First-principles data

| Crystal | Case | Theory | Remark | Result |
|---|---|---|---|---|
| InGaZnO4 (amorphous) | reaction In-O + NH3 → In-NH2 + H-O of one molecule with one In-O bond, at one 2.27 Å bond picked for a low product, with the attacked In bonded to 5 O, and the leaving O to 1 Ga, 2 Zn and 1 In at angles of 90°, 95° and 118° to the bond | r²SCAN+rVV10 | a learned potential made the glass; other bonds change too; the attacked bond doesn't fully break; includes a lasting rearrangement of the glass | zero-point correction to the transition-state energy (relative to the free gas and the empty glass) 0.01 eV; zero-point correction to the reaction energy (from the free gas and the empty glass) 0.10 eV |
| bare Cu2O(111) | etch step COF2(g) → COF (on 1 Cu and 1 O) + F (on 2 Cu), with the surface's Cu-Cu formed, and Cu-Cu, Cu-Cu, Cu-O and Cu-O parted (COF2 breaking its C-F bond), 1.24 nm² cell | r²SCAN+rVV10 | the reference surface relaxed to a lower form; the saddle covers only a later part of the step; the surface is metastable, as it has a lower form | zero-point correction to the transition-state energy (relative to the separated reactants) 0.01 eV |